Computed values

At the r²SCAN+rVV10 level, AsF₅ [#194] shows a highest phonon frequency of 832 cm-1, a highest longitudinal phonon frequency at gamma of 831 cm-1, a mean phonon frequency of 342 cm-1, a Debye temperature of the mean phonon frequency of 656 K, a widest phonon gap of 209 cm-1 and a zero point energy of 63.6 meV/atom. According to r²SCAN with spin–orbit coupling, BaAg2SnSe2S2 [C2] (remark: The undoped crystal's own electrons and holes change the coefficient by 10 μV/K or more up to 10¹⁸ per cm³ at 900 K, and the second set's often at heavier doping and lower temperature too. Those values hang on the gap, and on giving electrons and holes the same relaxation time. r2SCAN usually makes a gap too narrow. HSE06 gives these bands a gap of 1.14 eV) has a undoped Seebeck coefficient with scattering by density of states (300 K) of -505 μV/K, a undoped Seebeck coefficient with scattering by density of states (600 K) of -262 μV/K and a undoped Seebeck coefficient with scattering by density of states (900 K) of -153 μV/K.